First-principles data

* 2H-AlN, complex of an O atom occupying a N lattice site and a Ca atom occupying an Al lattice site, charge +1, spin 1/2, about C1 symmetry, nucleus: Al with 4 N at 1.86 to 1.94 Å, 1.94 Å from the atom with the most spin: HSE06 (remark: the isotropic part lacks core polarization) ²⁷Al isotropic hyperfine coupling constant -21.8 MHz, b(²⁷Al) = (A∥ − A_iso)/2 1.04 MHz